Within r²SCAN, the Ta$_{4}$MoFe(111) surface (P4/mmm, No. 123) is found to have an E$_{surf}$ of 2.96 J m-2.
Within r2SCAN+rVV10, Ca$_{3}$Pb$_{2}$As$_{2}$Se$_{2}$ (P$\bar{3}$m1, No. 164) is found to have a calculated density of 5.70 g/cm3 and a crystal binding energy relative to isolated atoms of 4.11 eV atom⁻¹.
Within r²SCAN, Re$_{2}$B$_{3}$ (P6$_{3}$/mmc, No. 194) is found to have a calculated density of 13.90 g/cm3, an energy above the lowest-energy combination of other phases of 14 meV atom⁻¹, a crystal binding energy relative to isolated atoms of 7.14 eV atom⁻¹ and a density of states at the Fermi level of 0.31 per eV per atom.
Within r²SCAN, TlBaZr$_{2}$O$_{6}$ (Fm$\bar{3}$m, No. 225) is found to have a net magnetic moment μ of 0.00 μB per atom.
Within r2SCAN+rVV10, PtTe$_{6}$ (R$\bar{3}$, No. 148) is found to have a net magnetic moment μ of 0.00 μB per atom.
Ag$_{2}$CuPO$_{4}$ (P1, No. 1) was studied in r²SCAN, where its net magnetic moment μ equals 0.00 μB per atom.
Within r2SCAN (on a learned potential's structures, which DFT didn't relax again where its forces were small, with any size correction from that potential's own relaxations), double perovskite Sr$_{2}$AlTaO$_{6}$ (Fm$\bar{3}$m, No. 225) (ion: H, by: interstitial, directions: 3) (remark: here with no correction for the supercell's size) is found to have a 3D percolation barrier for interstitial H migration of 0.61 eV.
The (10-14) surface of UTaC2 (R-3m) was studied in r²SCAN, where its E$_{surf}$ equals 1.73 J m-2.